DFT results

| compound | symmetry | method | remark | stiffness matrix element C44 [GPa] | Poisson's ratio (Voigt–Reuss–Hill average) | longitudinal wave speed c_L in a polycrystal [km s⁻¹] | v_t (polycrystal) [km s⁻¹] | Debye temperature from elastic wave velocities [K] |
|---|---|---|---|---|---|---|---|---|
| LaAg2Al2 | I4/mmm | PET-MAD-S 1.6 (machine-learned potential) | doubtful: it relaxed to a cell whose proportions differ from the given one's by over 8% | 42.93 | 0.334 | 4.217 | 2.104 | 253.9 |
| ordered Mg₀.₇₅Hg₀.₂₅O | P4̄3m, no. 215 | GGA-PBEsol | - | 52.53 | 0.365 | 5.421 | 2.498 | 355.1 |